Calculated properties

low-density amorphous InGaZnO4 (5.53 g/cm³), Ga atom (bonded to 4 O; 3.59 Å from the defect) at an O vacancy (charge 0; the missing O was bonded to 1 In, 1 Ga and 2 Zn; nearest metals Ga at 1.6 Å, Zn at 1.8 Å, In at 2.2 Å, Zn at 2.6 Å and Ga at 3.5 Å) by LAK on r2SCAN geometries (remark: such values missed their lab check; a learned potential made the glass) => nuclear quadrupole coupling constant C_Q of ⁷¹Ga 13.9 MHz
Al/Ni-terminated NiAl(110) with adsorbed NHCH2CH2N by rev-vdW-DF2 (remark: this method missed its lab check) => ΔEf (vs. NH3(g), CH4(g), H2(g)) 1.58 eV
α-cristobalite SiO2 cut along the (101) plane and hydroxylated to 4.9 Q³ Si–OH groups per nm², etch step (*O)SiF3 + CH2F2(g) → *OCH2F + SiF4(g) (CH2F2 breaking the last Si-O back bond; once the site has reacted with 2 HF), 1.63 nm² cell by HSE06-D3(BJ)//r2SCAN+rVV10 with a ωB97M-V cluster correction (remark: r2SCAN+rVV10 missed its lab check on barriers) => E(TS) − E(adsorbed reactants) 2.54 eV, transition-state energy relative to the separated reactants 2.21 eV, E(TS) − E(adsorbed products) 2.62 eV
elementary step cyclo[C(CHCH3)CHCHCHCH]* → cyclo[C(CHCH2)CHCHCHCH]* + H* on the Ir(111) surface by RPBE//rev-vdW-DF2 (remark: not checked against measurements) => reaction energy for separately adsorbed reactants and products 0.09 eV